{"compound": "CsRhSe2", "space_group": "P-3m1", "method": "r2SCAN+D3(BJ)-ATM", "hole mass (harmonic mean over directions) [m_e]": 1.227}
{"compound": "HgZn3Se4", "space_group": "P3m1", "method": "optB88-vdW", "remark": "doubtful: the gap is so narrow that the bands may be inverted", "hole mass (harmonic mean over directions) [m_e]": 0.150}
{"compound": "Cd2TeSe", "space_group": "P-4m2", "method": "BLYP", "remark": "doubtful: the gap is so narrow that the bands may be inverted", "hole mass (harmonic mean over directions) [m_e]": 0.082}
{"compound": "Cs3Ag3AsP", "space_group": "R3m", "method": "PBEsol", "hole mass (harmonic mean over directions) [m_e]": 1.030, "shear modulus (Hill average) [GPa]": 8.15, "Young's modulus (Hill average) [GPa]": 21.83, "highest zone-centre vibration of the computed cell [cm⁻¹]": 302.9, "energy of mixing from Cs3Ag3P2 and Cs3Ag3As2 in the R-3m structure [meV/atom]": 0.667, "Poisson's ratio (Hill average)": 0.339}
{"compound": "Sr6Te3S2Se", "space_group": "C2", "method": "BEEF-vdW", "hole mass (harmonic mean over directions) [m_e]": 0.470}
{"compound": "Te4O4Se3S", "space_group": "Cm", "method": "r2SCAN+D3(BJ)", "hole mass (harmonic mean over directions) [m_e]": 0.688, "energy of mixing from TeOSe and TeOS in the P21/m structure [meV/atom]": 1.204}
{"compound": "Sb4SSeTe4", "space_group": "Cm", "method": "r2SCAN+D3(BJ)", "hole mass (harmonic mean over directions) [m_e]": 0.271}
{"compound": "Rb2PdH4", "space_group": "I4/mmm", "method": "r2SCAN+rVV10", "remark": "doubtful", "hole mass (harmonic mean over directions) [m_e]": 7.405}
{"compound": "VTeI", "space_group": "P2_1/m", "method": "MVS", "remark": "doubtful", "hole mass (harmonic mean over directions) [m_e]": 1.434}
{"compound": "Sr2Pb4Te3Se3", "space_group": "C2/m", "method": "r²SCAN", "remark": "doubtful", "hole mass (harmonic mean over directions) [m_e]": 0.236}
{"compound": "Ca9TeSe2C9", "space_group": "P-62m", "method": "AM05", "hole mass (harmonic mean over directions) [m_e]": 0.552}
{"compound": "Sr2SbBr", "space_group": "I41/amd", "method": "r²SCAN", "hole mass (harmonic mean over directions) [m_e]": 0.460, "shear modulus (Hill average) [GPa]": 17.44, "Young's modulus (Hill average) [GPa]": 42.89, "elastic constant C11 [GPa]": 76.35, "elastic constant C12 [GPa]": 12.81, "elastic constant C13 [GPa]": 10.64}